HSE06 on r2SCAN+rVV10 geometries run on zinc blende AlN co-doped with 25% Mg and 25% Hf on the cation sites, zero stress, one Al24Mg12Hf12N48 special quasirandom structure (SQS) (remark: not checked against measurements) finished: energy relative to the wurtzite phase = 179.6 meV per formula unit